{"compound": "Mn3GeC", "space_group": "I4/mcm", "system": "(001) surface, ending in MnGe over Mn2C and, on the other side, ending in Mn2C over MnGe", "method": "r²SCAN", "mean surface energy γ [J m-2]": 1.57, "mean surface stress (f_xx + f_yy)/2 (tension positive) [N/m]": 0.1}
{"compound": "Ca2Al3Si4", "space_group": "Cmc21", "system": "(001) surface, top layer Al, then Al and Al and, on the other side, top layer Ca, then 2 Si", "method": "r²SCAN", "mean surface energy γ [J m-2]": 0.79, "mean surface stress (f_xx + f_yy)/2 (tension positive) [N/m]": 1.6}